DFT results

OH-terminated α-cristobalite SiO₂(101), 4.9 single SiOH/nm², reaction O-W(NtBu)2(NMe2)* + OH → O-W(NtBu)2(OH)* + NMe2 (ligand's substitution by a radical; following O-H* + W(NtBu)2(NMe2)2 → O-W(NtBu)2(NMe2)* + HNMe2; the grafted W is bonded to one O of the surface), 1.63 nm² cell by ωB97M-V//r2SCAN+rVV10 (remark: not checked against measurements; depends on whether the radical takes a hydrogen bond; the surface has already gained unpaired spins) => activation barrier from the adsorbed state 0.45 eV, effective energy barrier including the desorption step (largest climb from any state to any later state) 0.83 eV
HfO₂ (amorphous), reaction Hf-O + H2S → Hf-SH + H-O of one molecule with one Hf-O bond, at the bond with the lowest transition state found by PBE0-D3(BJ) on r2SCAN+rVV10 geometries (remark: barely checked against measurements; a learned potential made the glass; probably about 0.2 eV too low, to judge by coupled cluster on molecules; the search is unsure in glasses with a metal; the molecule may have easier ways to react; the attacked bond doesn't fully break; a higher saddle may lie on the way) => activation energy relative to the molecule's lowest-energy state next to the bond 0.87 eV
Ge(111) whose top-layer Ge atoms each carry one H, etch step (*Ge)2GeI2 + I2(g) → (*Ge)GeI3 + *GeI (I2 breaking the Ge-Ge back bond; once the site has reacted with 1 HI), 1.25 nm² cell by HSE06-D3(BJ)//r2SCAN+rVV10 with a ωB97M-V cluster correction (remark: r2SCAN+rVV10 missed its lab check on barriers; a lower path may exist; other bonds change too) => intrinsic activation energy (relative to the adsorbed reactant) 1.83 eV, ETS − E_separated reactants 1.26 eV, overall barrier height, max(Ej − Ei) for state j after state i 1.83 eV
Cl-covered Ge(001)-2×1, reaction H(g) + Cl* → HCl(g) (abstraction by a radical) at a surface Sn atom next to Ge, 2.56 nm² cell by HSE06-D3(BJ)//r2SCAN+rVV10 (remark: r2SCAN+rVV10 missed its lab check on barriers) => activation barrier from the adsorbed state 0.10 eV, ETS − E(separated reactants) 0.08 eV, reverse barrier relative to an intermediate state 1.45 eV, effective energy barrier including the desorption step (largest climb from any state to any later state) 0.30 eV